DFT results

| Formula | System | Method | Remark | Segregation energy from the ninth to the fourth atomic layer (under a dimer row), negative if favourable [eV] |
|---|---|---|---|---|
| clean Si(001)-2x1 with its in-plane lattice constant changed by +1.5% | neutral Al atom on Si's site, surface cell area 2.44 nm² | rev-vdW-DF2//r2SCAN+rVV10 | r2SCAN+rVV10 missed its lab check; a bare dimer is flat rather than buckled in some state; includes a rearrangement of the surface; may include the trapping of the dopant's carrier; on this stretched face a flat dimer may be lower | -0.06 |